Calculated properties

monoclinic Ga1 In1 O4 Zn1 in P2/m, Ga_Zn–N_O pair, ordered cation sublattice, most stable configuration taken separately for each charge state; DFT-HSE06 (remark: not checked against measurements); V_rel (q = +1, EF = VBM) 2.9 Å³; defect relaxation volume in charge state +1 at EF = E_CBM 6.6 Å³
a-SiO2 with a Si-CH3 coverage of 4.1 nm⁻², reaction MoOCl4 → MoOCl3* + Cl* (opening one of the surface's Si-O bonds), 1.45 nm² periodic slab, gas held at 10 Pa; transition-state theory on ωB97M-V//r²SCAN+rVV10 (remark: r2SCAN+rVV10 missed its lab check on sticking probabilities; a higher saddle may lie on the way; may include the release of crowding strain; one patch of a glass that a learned potential made; the product can fall back, so it assumes a further step that takes 1 s; the slab may have a lower form; with estimated vibrations); log10(net TOF / s⁻¹) at 150 °C, without competing reactions -17.0; log10(net TOF / s⁻¹) at 250 °C, without competing reactions -16.3; log10(net TOF / s⁻¹) at 350 °C, without competing reactions -15.8; log10(net TOF / s⁻¹) at 450 °C, without competing reactions -15.4
otherwise clean GaAs(001)-β2(2×4), reaction AsH2* + H* → AsH* + H2(g) (elimination from an adsorbed fragment; the group's H leaves with the other site's H) at a threefold atom at the trench's edge and the dimer atom that it bears (Ga-AsH2 and As-H), 2.55 nm² cell; r²SCAN+rVV10; zero-point energy correction to the activation energy -0.10 eV
amorphous multicomponent oxide with In, Ga and Zn cations in a mole ratio of 1:3:2, O atom (bonded to 1 Ga and 3 Zn; 3.99 Å from the defect) at interstitial H (charge -1; as a hydroxyl; nearest metals Ga at 2.5 Å, Zn at 2.5 Å, Ga at 2.6 Å, In at 3.0 Å and Zn at 3.4 Å); DFT-r2SCAN (remark: not checked against measurements; a learned potential made the glass; metals trap two of the electrons, and in HSE06 such forms are almost never as stable as charge +1; without the cell's charged background, about 0.2 eV higher per unit of positive charge; with the core hole its sign may differ); ΔEB(O 1s, initial state) with respect to the pristine-film O average 0.56 eV; initial-state O 1s core-level shift (CLS) from the same atom's binding energy in the pristine structure 0.01 eV
SiF4* → SiF3* + F* on Si-terminated tetragonal MoSi2(112) with 14.5 F/nm² preadsorbed, 1.24 nm² surface supercell; harmonic transition-state theory on rev-vdW-DF2 (remark: this method missed its lab check on clean surfaces' barriers; the surface itself rearranges; the layer rearranges into a lower form than its reference; the layer has a lower arrangement that the search missed; counts from the reactant's rearranged layer; the top may be too high, as its layer is in a higher form than the reactant's; may include a further rebuilding of the surface; only an estimate, as no saddle converged); log10 of the forward rate constant in s⁻¹ at 200 °C -24.8; log10 of the forward rate constant in s⁻¹ at 300 °C -18.7; log10 of the forward rate constant in s⁻¹ at 400 °C -14.3
hexagonal La2O3 in P-3m1, V_La defect, charge -2, spin 1/2, about Cs symmetry, nucleus: La with 7 O at 2.29 to 2.93 Å, 4.86 Å from the atom with the most spin; PBEsol on HSE06 geometries (remark: this charge is never the stable one; the state is in doubt; the isotropic part lacks core polarization); ¹³⁹La isotropic hyperfine coupling constant 19.4 MHz; ¹³⁹La dipolar hyperfine term A_dip (A∥ = A_iso + 2A_dip) 21.7 MHz
fluorine-terminated m-HfO2(001) with a bridging F density of 7.6 nm⁻², surface O atom (bonded to 3 Hf; 1.7 Å below the surface's top heavy atom; one of 4 alike); PBEsol ΔSCF on r²SCAN+rVV10 geometries (remark: its lab check passed, but had no case like this; one of several forms of this termination; the surface is metastable, as it has a lower form); oxygen 1s ionisation energy referred to the vacuum level and calibrated against one measured line 536.46 eV; binding energy offset of the oxygen 1s photoemission peak from the substrate's own peak -0.06 eV
Ru in P63/mmc, solute Mo on the (0001) surface, unreconstructed, with the B step (close-packed, with a triangular microfacet), on the vicinal (01-19) surface with terraces 10.5 Å wide on average, between A and B steps in turn, one Mo per 8.1 Å of step, with Mo as an adatom on the terrace, in an fcc hollow; DFT-PBEsol (remark: not checked against measurements; on a coarse k-mesh); energy relative to the most stable adatom site on the terrace 0.48 eV
Si(111), with one Cl on each top Si atom, etch step (*Si)2SiCl2 + HCl(g) → (*Si)SiCl3 + *SiH (HCl breaking the Si-Si back bond; once the site has reacted with 1 HCl), 1.15 nm² cell; rev-vdW-DF2//r²SCAN+rVV10 (remark: not checked against measurements; includes the strain of a crowded layer); initial-state adsorption energy E_ads (negative values indicate binding) -0.15 eV; reaction energy from the separated reactants to the product 0.15 eV
the gas-phase dissociation ZnMe(SiCl3) → ZnMe + SiCl3; B2GP-PLYP-D3(BJ)//ωB97X-D3(BJ) (remark: not checked against measurements); dissociation energy at 0 K 3.07 eV
ZrRhSn in P-62c, r2SCAN structure; r²SCAN + SOC + Boltzmann transport with a constant mean free path (remark: the same calculation in r2SCAN missed its lab check; so anisotropic that a polycrystal's value can lie far from the mean); 295 K ordinary Hall coeff. (low field, B along a, − for electrons, + for holes) -9.02 ×10⁻¹⁰ m³/C; low-field ordinary Hall coefficient RH at 295 K for B ∥ c -18.8 ×10⁻¹⁰ m³/C; ordinary RH at 295 K (low-field limit, directional average, negative if electron-like) -12.3 ×10⁻¹⁰ m³/C
C6* chain formation from the C6* ring on aluminum-terminated Al3Ti(110), chain-C6: a chain of bare carbon atoms, ring-C6: a ring of bare carbon atoms; optB88-vdW//rev-vdW-DF2 (remark: the same calculation in rev-vdW-DF2 missed its lab check; the surface itself rearranges); reaction barrier measured from the adsorbed reactant 1.07 eV